DFT results

With PBEsol, we obtain for Rb<sub>2</sub>SnAs<sub>2</sub> (space group Ibam, no. 72) (in the unit cell of Cs<sub>2</sub>SnAs<sub>2</sub>) an electron effective mass m* of 0.15 m_0.
With r²SCAN, we obtain for Ba3SnTi2O9 (space group P4/mmm) (at 15 GPa) an electron effective mass m* of 0.65 m_0.
With PBE, we obtain for SnSiO4 (space group P2) (-3% uniaxial strain along [010]) an electron effective mass m* of 0.45 m_0.
With r²SCAN, we obtain for a nanosheet of Sb<sub>2</sub>STe<sub>2</sub> (in-plane ε<sub>xx</sub> = ε<sub>yy</sub> = +1.2%) an electron effective mass m* of 0.17 m_0.
Calculations on ordered YSc<sub>0.5</sub>In<sub>0.5</sub>N<sub>2</sub> (space group R-3m, no. 166) ((10-10) in-plane biaxial strain of +2%) with PBE (remark: doubtful) yield an electron effective mass m* of 0.39 m_0.
With r²SCAN, we obtain for ordered Hf<sub>0.25</sub>Zr<sub>0.75</sub>O<sub>2</sub> (space group I-42m, no. 121) ((110) in-plane biaxial strain of +0.75%) an electron effective mass m* of 0.87 m_0.
Calculations on Mg<sub>2</sub>TiGeO<sub>6</sub> (space group R3, no. 146) (at a pressure of 20 GPa) with r²SCAN yield an electron effective mass m* of 1.84 m_0.
Calculations on a nanosheet of ordered Cd<sub>0.5</sub>Zn<sub>0.5</sub>Cl<sub>2</sub> (in-plane ε<sub>xx</sub> = ε<sub>yy</sub> = +2.4%) with LDA yield an electron effective mass m* of 0.42 m_0.